[rev-vdW-DF2//r²SCAN+rVV10] W (110), bare, reaction [C2H6N]* + Hf(NEtMe)4 → NEtMe* + [C2H6N]Hf(NEtMe)3 (Hf(NEtMe)4 = tetrakis(ethylmethylamido)hafnium) at a full inhibitor layer of bis(dimethylamino)dimethylsilane (bound by SiMe2(NMe2)2 → SiC4H12N* + C2H6N*; 1.3 per nm²), 1.48 nm² cell (remark: not checked against measurements; from a constrained structure, not a true saddle): transition-state energy referenced to the reactants at infinite separation = 2.72 eV, barrier height measured from the adsorbed state = 3.45 eV
[optB88-vdW//r²SCAN+rVV10] amorphous HfO₂ with 6.7 OH/nm², reaction [C5HF6O2]* + HfCp(NMe2)3 → NMe2* + [C5HF6O2]Hf(C5H5)(NMe2)2* (HfCp(NMe2)3 = (cyclopentadienyl)tris(dimethylamido)hafnium) at a full inhibitor layer of hexafluoroacetylacetone (enol) (bound by Hhfac + OH* → C5HO2F6* + H2O; 2.5 per nm²), less one molecule per cell,, 1.19 nm² cell (remark: not checked against measurements; from a constrained structure, not a true saddle; one patch of a glass that a learned potential made; the reference layer relaxed to a lower form): transition-state energy referenced to the reactants at infinite separation = 0.75 eV, barrier height measured from the adsorbed state = 2.07 eV
[rev-vdW-DF2//r²SCAN+rVV10] Ru (0001), bare, reaction MoO2Cl2 → MoO2Cl* + Cl* at a full inhibitor layer of pyridine (bound by pyridine → pyridine*; 2.5 per nm²), 1.57 nm² cell (remark: not checked against measurements; a lower path may exist; the inhibitors move aside, over an unknown barrier; the top may be a constrained point on the way into the layer): transition-state energy referenced to the reactants at infinite separation = -0.51 eV
[optB88-vdW//r²SCAN+rVV10] amorphous SiO₂ with 4.1 OH/nm², reaction O-H* + HfI4 → O-HfI3* + HI at a full inhibitor layer of bis(dimethylamino)dimethylsilane (bound by SiMe2(NMe2)2 + H* → SiC4H12N* + C2H7N; 2.1 per nm²), less one molecule per cell,, 1.45 nm² cell (remark: not checked against measurements; an unconfirmed saddle; one patch of a glass that a learned potential made; the reference layer relaxed to a lower form; the slab has a lower form): transition-state energy referenced to the reactants at infinite separation = -0.36 eV, barrier height measured from the adsorbed state = 0.44 eV, inhibitor-induced shift in transition-state energy (inhibited minus uninhibited surface, each at its best site) = 0.51 eV
[optB88-vdW//r²SCAN+rVV10] a-Si₃N₄ with an areal density of 4.3 per nm² for NH₂ and 4.3 per nm² for NH, reaction [C11H19O2]* + MoO2Cl2 → Cl* + [C11H19O2]MoO2Cl at a full inhibitor layer of 2,2,6,6-tetramethyl-3,5-heptanedione (enol) (bound by Hthd + NH2* → C11H19O2* + NH3; 1.7 per nm²), 1.16 nm² cell (remark: not checked against measurements; from a constrained structure, not a true saddle; its edge-sharing tetrahedra may be unusually reactive; one patch of a glass that a learned potential made; the slab has a lower form): transition-state energy referenced to the reactants at infinite separation = 2.82 eV, barrier height measured from the adsorbed state = 3.34 eV
[r²SCAN+rVV10] clean TiN(100), reaction [C2H3O2]* + Ru(chd)(CO)3 → [C2H3O2]Ru(chd)(CO)2* + CO (Ru(chd)(CO)3 = tricarbonyl(1,3-cyclohexadiene)ruthenium) at a full inhibitor layer of acetic acid (bound by AcOH → C2H3O2* + ½ H2; 5.6 per nm²), less one molecule per cell,, 1.78 nm² cell (remark: not checked against measurements; from a constrained structure, not a true saddle; its electronic state is in doubt): transition-state energy referenced to the reactants at infinite separation = 2.19 eV, barrier height measured from the adsorbed state = 3.45 eV
[optB88-vdW//r²SCAN+rVV10] amorphous Al2O3 with 7.2 OH per nm², reaction O-H* + MoCl5 → O-MoCl4* + HCl at a full inhibitor layer of hexafluoroacetylacetone (enol) (bound by Hhfac + OH* → C5HO2F6* + H2O; 2.7 per nm²), 1.11 nm² cell (remark: not checked against measurements; one patch of a glass that a learned potential made; the slab has a lower form): transition-state energy referenced to the reactants at infinite separation = 1.82 eV, barrier height measured from the adsorbed state = 2.47 eV, inhibitor-induced shift in transition-state energy (inhibited minus uninhibited surface, each at its best site) = 3.05 eV, adsorbed-product state energy with respect to the isolated reactants = 1.37 eV, overall reaction energy, separated reactants to separated products = 0.99 eV
[HSE06-D3(BJ)//r²SCAN+rVV10] amorphous Ta2O5 with 4.7 OH per nm², reaction Mo(PhEt)2 → Mo(PhEt)* + PhEt (Mo(PhEt)2 = bis(ethylbenzene)molybdenum), 1.27 nm² cell (remark: r2SCAN+rVV10 missed its lab check on barriers; a lower path may exist; from a constrained structure, not a true saddle; one patch of a glass that a learned potential made; the slab has a lower form): transition-state energy referenced to the reactants at infinite separation = 1.23 eV